Y$_2$GeAs(0 0 1) surface [#63], 7.9 Å film | PET-OMAD-S (machine-learned potential) | surface energy: 1.21 J/m2
MgZr$_2$In(1 0 0) surface [#139], 4.4 Å film | hybrid DFT (HSE06) (remark: doubtful: it includes the strain energy of another functional's geometry) | surface energy: 1.43 J/m2
Sr$_5$Si$_4$(0 1 0) surface [#12], 4.8 Å film | hybrid DFT (HSE06) (remark: doubtful: it includes the strain energy of another functional's geometry) | surface energy: 0.67 J/m2
Ni$_8$Cu$_3$(1 0 0) surface [#12], 7.5 Å film | hybrid DFT (HSE06) (remark: doubtful: it includes the strain energy of another functional's geometry) | surface energy: 1.48 J/m2
MnFe$_2$Ni$_2$(1 1 0) surface [#123], 6.9 Å film | MACE-MPA-0 (machine-learned potential) | surface energy: 2.48 J/m2
CsClF$_2$(1 0 0) surface [#12], 12.5 Å film | PBEsol+D3 (remark: doubtful: it includes the strain energy of another functional's geometry) | surface energy: 0.13 J/m2
rocksalt scandium monoselenide(1 1 0) surface [#225], 3.8 Å film | HISS (remark: doubtful: it includes the strain energy of another functional's geometry) | surface energy: 0.83 J/m2
V$_5$Al$_3$(1 0 0) surface [#119], 5.5 Å film | WC (remark: doubtful: it includes the strain energy of another functional's geometry) | surface energy: 2.51 J/m2
MoCo2Al [P4/mmm], (110) surface, 7.6 Å film | EAM (force field) | surface energy: 1.74 J/m2
YCu$_4$(0 0 1) surface [#139], 4.4 Å film | DFT (LDA) (remark: doubtful: it includes the strain energy of another functional's geometry) | surface energy: 1.39 J/m2
CoPtCu$_4$(10-10) surface [#164], 6.7 Å film | PET-OMat-S (machine-learned potential) | surface energy: 1.67 J/m2
Mo3CoNi2Si3 [Imm2], (100) surface, 7.4 Å film | DFT (r2SCAN) | surface energy: 1.96 J/m2